DFT results

compound & symmetry & system & functional & remark & result \\
\hline
YZrZn6 & P-6m2, #187 & - & r²SCAN & - & formation enthalpy -0.3 eV atom⁻¹ \\
TiTaNbIr & F-43m, #216 & -1.5% (001) biaxial strain & HSE & - & density of states N(E) averaged over approximately E_F ± 0.2 eV 0.594 states/eV per atom; mean magnitude of the group velocity on the Fermi surface 4.356 10⁵ m/s; strain energy per atom 9.779 meV atom⁻¹; mean in-plane stress σ_∥ (positive = tensile) -6.282 GPa \\
Li2RaSiSe4 & I-42m, #121 & - & HSE & - & V/N 26 Å³ per atom \\
Rh2CdIn3 & Fmmm & - & MACE-MPA-0 (machine-learned potential) & - & polycrystalline shear wave velocity 2.248 km s⁻¹; θ_D^el 267.3 K \\
Zr2PdAl3 & R-3m, #166 & +1.5% uniaxial strain parallel to [1-100] & EAM (force field) & doubtful: it relaxed to a cell whose proportions differ from the given one's by over 8%; without LO-TO splitting & ω_max(Γ) 384 cm-1 \\
Ga3AlP2As2 & P3m1, #156 & uniaxial strain ∥ [1-100]: +2.4%, transverse dimensions constant & optB88-vdW & - & strain energy per atom 5.054 meV atom⁻¹; longitudinal stress in uniaxial tension (+) or compression (−) 3.107 GPa \\
TiSi2C3 & P3m1, #156 & at 15 GPa & PET-OMAD-S (machine-learned potential) & - & κ_l,avg (300 K) 123.2 W/m-K; lattice thermal conductivity perpendicular to the c axis at 300 K 158.4 W/m-K; κ_L along the c axis at 300 K 52.76 W/m-K; κ_l,avg (300 K, no isotope scattering) 139.0 W/m-K \\
germanium carbide & R-3m, #166 & -0.5% (0001) biaxial strain & r²SCAN & - & out-of-plane strain ε_⊥ for the (0001) orientation 0.080 % \\
MgSn5 & Cmmm, #65 & - & GGA-PBEsol & - & D_calc 6.713 g/cc; average nearest-neighbor distance ⟨d_NN⟩ 3.247 angstrom; a 4.628 angstrom; b lattice parameter 14.50 angstrom; c-axis lattice parameter 4.555 angstrom; average distance from the Mg site to its 12 nearest neighbors 3.282 angstrom \\
InGa2AlSb4 & Amm2, #38 & -1% (100) biaxial strain & MACE-MPA-0 (machine-learned potential) & without LO-TO splitting & ω_max(Γ) 288 cm-1 \\
Zn4SeS2Te & I-4 & +2% biaxial strain in the (100) plane & Stillinger-Weber (force field) & - & V/N 23 Å³ per atom \\
Al3N2As & I-4m2, #119 & - & HISS & without LO-TO splitting & ω_max(Γ) 681 cm-1 \\
K2SeCl4 & I4/mmm, #139 & - & LDA (VWN) & doubtful & average electron effective mass 0.80 m0 \\
ZrSnPtS6 & P3m1, #156 & - & r2SCAN+D3(BJ) & without LO-TO splitting & ω_max(Γ) 368 cm-1 \\
HfMnPt2 & I4/mmm & - & HSE12s & - & V/N 17 Å³ per atom \\
CdGa4P4S & R3m, #160 & - & PET-MAD-S 1.6 (machine-learned potential) & - & formation enthalpy -0.6 eV atom⁻¹ \\
AlB4P3As2 & R3m, #160 & at 6 GPa & PET-OMAD-S (machine-learned potential) & - & V/N 13 Å³ per atom \\
NaLu2NbO6 & R3, #146 & - & HSE03+SOC & - & V/N 13 Å³ per atom \\
SrPdPt3Ag & R3m, #160 & - & r2SCAN+SOC & - & formation enthalpy -0.5 eV atom⁻¹ \\
CaHgI2 & R-3m, #166 & - & TASK & - & average electron effective mass 1.03 m0 \\
InGa2Sb3 & P63mc, #186 & - & GGA-PBEsol & - & polycrystalline shear modulus in the Voigt-Reuss-Hill approximation 24.52 GPa; isotropic Young's modulus in the Voigt–Reuss–Hill (VRH) scheme 62.75 GPa; second-order elastic constant C11 81.17 GPa; second-order elastic constant C12 33.18 GPa; second-order elastic constant C13 24.57 GPa; second-order elastic constant C33 100.3 GPa \\
Tl2PdHgBr6 & C2/m, #12 & - & GGA-PBEsol & without LO-TO splitting & ω_max(Γ) 253 cm-1 \\
GeSi4 & I-4m2, #119 & at 0.5 GPa & HSE & without LO-TO splitting & ω_max(Γ) 513 cm-1 \\
SnZnO2 & P63mc & - & evGW@r2SCAN & - & calculated direct band gap 2.065 eV \\